DFT results

Mg2GeO4 (I-42d), on the lattice of Mg2SiO4 by r²SCAN (remark: doubtful) → harmonic mean of the directional hole effective masses 4.314 m_0
ZrSnS2Se2 (P-3m1) by rev-vdW-DF2 → harmonic mean of the directional hole effective masses 0.325 m_0